First-principles data

MgTiPtCu (F-43m) / PET-OMat-S (machine-learned potential) / enthalpy of formation -0.53 eV atom⁻¹
sodium hexabromoplatinate (Na$_2$PtBr$_6$) (R-3, No. 148) / PET-MAD-S 1.6+D3(BJ) (machine-learned potential) / enthalpy of formation -1.22 eV atom⁻¹ [expt.: Na2PtBr6 (phase not stated): formation enthalpy -221.8 kcal/mol, or -1.069 eV/atom (298 K)]
TiCu$_3$Zn$_4$ (P4/mmm, No. 123) / SevenNet-l3i5 (machine-learned potential) (remark: doubtful: it relaxed to a cell whose proportions differ from the given one's by over 8%) / enthalpy of formation -0.11 eV atom⁻¹
Au$_2$ZnSiS$_4$ (Pmn2$_1$, No. 31) / vdW-DF-cx (remark: doubtful: it includes the strain energy of another functional's geometry) / enthalpy of formation -0.39 eV atom⁻¹
ordered Al$_{0.5}$Ga$_{1.5}$S$_3$ (P1, No. 1) / HSE / enthalpy of formation -0.89 eV atom⁻¹
In3AlN3As (Pm) / HSE / enthalpy of formation -0.06 eV atom⁻¹
Li$_2$BaBiP (I4mm, No. 107) / HSE (remark: doubtful: it includes the strain energy of another functional's geometry) / enthalpy of formation -0.80 eV atom⁻¹
MgCuP (P4/nmm, No. 129) / HSE (remark: doubtful: it includes the strain energy of another functional's geometry) / enthalpy of formation -0.51 eV atom⁻¹